Crystal, Theory, Remark, Work of separation [J/m²]
the Σ3 (111)[1-10] symmetric tilt grain boundary in bcc Fe, PBEsol, not checked against measurements; a lower structure may exist; the boundary has opposed moments; the cleaved cell has opposed moments, 4.75